crystal & case & method & remark & result \\
\hline
Y–Gd co-doped polar o-phase Hf0.5Zr0.5O2 (Pca2_1) with Y on 6.25% and Gd on 6.25% of cation sites, compensated by vacancies on 3.12% of O sites & stress-free, one quasi-random Hf14Zr14Y2Gd2O62 cell & HSE06 & not checked against measurements; 4f levels left out & computed VBM–CBM gap (counting any defect levels) 5.29 eV \\
Si-CH3-terminated amorphous SiO2 (4.1 groups per nm²) & reaction BuSH → SBu* + H* (by S-H scission, opening one of the surface's Si-O bonds; BuSH = butanethiol), 1.45 nm² cell & ωB97M-V//r2SCAN+rVV10 & r2SCAN+rVV10 missed its lab check on barriers; may include the release of crowding strain; one patch of a glass that a learned potential made; the slab may have a lower form & activation barrier from the adsorbed state 1.44 eV; transition-state level, with the zero of energy at the separated reactants 0.78 eV \\